DFT results

| Compound | Symmetry | Theory | Result |
|---|---|---|---|
| SrCo2Ga2 | I4/mmm | r²SCAN | average Sr Bader charge 1.38 e; average Co Bader charge -0.34 e; average Ga Bader charge -0.35 e |
| Al₂Ba₃Ge₄ | C2/m | r²SCAN | average Ba Bader charge 1.19 e; average Al Bader charge 1.43 e; average Ge Bader charge -1.61 e |
| Ni2InGa5 | Immm | r²SCAN | average Ni Bader charge -0.56 e; average In Bader charge 0.48 e; average Ga Bader charge 0.13 e |
| NpRb₂I₂Cl₄ | I4/mmm | r2SCAN+U | average Rb Bader charge 0.89 e; average Np Bader charge 2.21 e; average I Bader charge -0.61 e; average Cl Bader charge -0.69 e |
| AuAg₄O₄ | I4/m | r²SCAN | average Ag Bader charge 0.70 e; average Au Bader charge 1.00 e; average O Bader charge -0.95 e |
| Sn₃Pt₂ | P6₃/mmc | r²SCAN | average Pt Bader charge -1.15 e; average Sn Bader charge 0.76 e |
| Ga₂Pd₆Ca₃ | Im3̄m | r²SCAN | average Ca Bader charge 1.36 e; average Pd Bader charge -0.72 e; average Ga Bader charge 0.19 e |
| BaIrGeBi | P4/nmm | r2SCAN+rVV10 | average Ba Bader charge 1.28 e; average Ir Bader charge -0.80 e; average Ge Bader charge -0.01 e; average Bi Bader charge -0.48 e |